Simulation summary

Calculations on C$_{8}$H$_{9}$NOS (P$\bar{1}$, no. 2) (pressurized to 3 GPa) with HSE06+D3 yield a theoretical bandgap energy of 4.41 eV.
With r2SCAN, we obtain for Cu$_{2}$In$_{2}$Se$_{2}$TeS (P1, no. 1) (remark: doubtful: the gap is so narrow that the bands may be inverted) an orientationally averaged effective hole mass (harmonic average) of 0.343 m0.
Calculations on Hf$_{3}$TiS$_{8}$ (R$\bar{3}$m, no. 166) with HSE06+D3(BJ) yield a theoretical bandgap energy of 1.38 eV.
Calculations on BiTe (Fm$\bar{3}$m, no. 225) with r2SCAN yield a DOS near E$_{F}$ (about ±0.2 eV) of 0.747 states/eV per atom and an average electron speed at the Fermi level of 12.62 10⁵ m/s.